At the r2SCAN+rVV10 level, Bi3ScSe6 (R-3) shows a formation energy of -0.7 eV/atom.
According to r²SCAN, Ti4NbCo5 (P4/mmm, no. 123) has a formation energy of -0.3 eV/atom.
According to r²SCAN, ZrB12 (Fm-3m) has a formation energy of -0.2 eV/atom.
According to r2SCAN+U, triple perovskite barium cobalt tantalate has a formation energy of -3.2 eV/atom.
At the r²SCAN level, Fe6Ga2C (P4/mmm, no. 123) shows a formation energy of 0.0 eV/atom.
At the r²SCAN level, MnTa2O6 (P42/mnm) shows a formation energy of -2.9 eV/atom.
According to r²SCAN, HoPt7Si2 (I4/mmm, no. 139) has a formation energy of -0.9 eV/atom.
At the r²SCAN level, Zr3SnO (Cmcm) shows a formation energy of -1.4 eV/atom.
At the r2SCAN+rVV10 level, ZnIn2SnP4 (I-4) shows a formation energy of -0.3 eV/atom.
At the r²SCAN level, V3Ga2N (P4_132, no. 213) shows a formation energy of -0.7 eV/atom.
According to r²SCAN, BaAu4Al4 (I4/m, no. 87) has a formation energy of -0.6 eV/atom.
According to r²SCAN, Zr3InN (Cmcm, no. 63) has a formation energy of -1.1 eV/atom.
At the r²SCAN level, Ca6RhPt (P-31c, no. 163) shows a formation energy of -0.4 eV/atom.
According to r²SCAN, HfTa3Si2 (Fmm2, no. 42) has a formation energy of -0.6 eV/atom.
At the r²SCAN level, laurionite-type strontium hydroxide iodide shows a formation energy of -2.0 eV/atom.
At the r2SCAN+rVV10 level, As4Te3S3 (P21/m) shows a formation energy of 0.0 eV/atom.